Computed values

Crystal & Space group & Method & Calculated smallest valence-to-conduction band gap at the same k-point [eV] \\
\hline
ordered MgS$_{0.5}$Se$_{0.5}$ & P$\bar{4}$m2, no. 115 & HSEsol & 3.722 \\